According to DFT-r2SCAN, TiGeO4 (I-4m2) has a formation energy of -2.48 eV atom⁻¹.
According to DFT-r2SCAN, CsOsO3N (C2/m) has a formation energy of -1.07 eV atom⁻¹.
At the DFT-PBEsol level, Yb2ReOs3 (P63/mmc) shows a formation energy of -0.13 eV atom⁻¹.
At the DFT-r2SCAN level, Sr3(SeO3)2Cl2 (C2) shows a formation energy of -2.26 eV atom⁻¹.